{"compound": "CdIn2GeN4", "space_group": "Pmn21", "method": "r2SCAN", "bulk modulus K [GPa]": 150}
{"compound": "TiTa(PO4)3", "space_group": "R-3", "system": "(01-12) surface", "method": "r2SCAN", "ionization potential [eV]": 8.69}
{"compound": "titanium oxide (Ti4O5)", "space_group": "I4/m", "system": "(130) slab", "method": "r2SCAN", "vacuum work function [eV]": 2.15}
{"compound": "GeSi11C12", "space_group": "Pm", "system": "(010) slab, against: water", "method": "r2SCAN+rVV10", "semi-local DFT ionization potential (IP) [eV]": 5.92, "electron affinity at the semilocal level [eV]": 3.43}
{"compound": "titanium diphosphide", "space_group": "C2/m", "method": "r2SCAN", "ΔE_f [eV per atom]": -0.70}
{"compound": "Ca15PoS14", "space_group": "Immm", "method": "r2SCANh", "ΔE_f [eV per atom]": -2.41}
{"compound": "vanadium pentoxide", "space_group": "Fdd2", "method": "r2SCAN+U", "ΔE_f [eV per atom]": -2.24, "lab value": "V2O5 (Pmmn): formation enthalpy -1556 kJ/mol, or -2.3033 eV/atom (298 K)"}
{"compound": "Cs3WAsSe3", "space_group": "Pnma", "method": "r2SCAN", "bulk modulus K [GPa]": 15}
{"compound": "RbKCa4Cl10", "space_group": "C2/m", "method": "r2SCAN+rVV10", "D_calc [g cm⁻³]": 1.92, "cohesive energy per atom [eV per atom]": 4.12}
{"compound": "intermetallic Sc5AgPb3", "space_group": "P63/mcm", "method": "r2SCAN", "calculated band gap [eV]": 0.00}
{"compound": "Pb11GdSbTe17", "space_group": "P1", "system": "(210) surface", "method": "r2SCAN+rVV10", "specific surface energy [J m⁻²]": 0.40}
{"compound": "radium tin oxide (RaSnO3)", "space_group": "Pm-3m", "method": "r2SCAN", "mean atomic volume [A^3/atom]": 14.6}